Simulation summary

crystal; functional; remark; result
rhombohedral AgScO2(01-12) with a cubic BP(110) overlayer, coincidence cell 4; r²SCAN+rVV10; -; "W_sep 1.60 J/m2; shortest interatomic distance across the interface 1.42 angstrom; interface dipole 1.58 eV"
I41/amd Sn(100) on Pnma LaScO3(001); r²SCAN+rVV10; this method failed a lab check: work of separation; W_sep 0.858 J/m2
orthorhombic Nb2C(011) with a hexagonal Mg(10-11) overlayer; r²SCAN+rVV10; -; "W_sep 2.50 J/m2; shortest interatomic distance across the interface 2.21 angstrom; CPD -0.0412 eV"
C49 ZrSi2(010) with a body-centered tetragonal In(110) overlayer, coincidence cell 2; r²SCAN+rVV10; -; "W_sep 2.09 J/m2; shortest interatomic distance across the interface 2.71 angstrom"
cubic BP(110) with a cubic Fe(110) overlayer, coincidence cell 2; r²SCAN+rVV10; this method failed a lab check: work of separation; W_sep 3.42 J/m2
cubic K2O(110) with a tetragonal CuAlSe2(110) overlayer; r²SCAN+rVV10; -; "W_sep 1.54 J/m2; shortest interatomic distance across the interface 1.69 angstrom; interface dipole 3.18 eV"
fcc Co(111) with a rhombohedral Sb(0001) overlayer; r²SCAN+rVV10; -; "W_sep 1.66 J/m2; shortest interatomic distance across the interface 2.63 angstrom; CPD -1.02 eV"
Fd-3m MgCu2(100) on P-43m Cu3TaSe4(100); r²SCAN+rVV10; this method failed a lab check: work of separation; W_sep 1.16 J/m2